{"compound": "Al_Zr in an amorphous-ZrO2 stack between TiN(001) electrodes carrying 5.2×10¹⁴ additional O per cm²", "system": "at interface 1, 2.5 Å away from the last atomic plane of the electrode, bonded to 1×N and 6×O, 8.6×10¹³ cm⁻²", "method": "hybrid DFT (HSE06)", "remark": "one site in one model; includes a wider rearrangement of the stack; only its sign was checked against measurements", "ΔΦB,n (> 0 when the effective work function increases) [eV]": 0.18}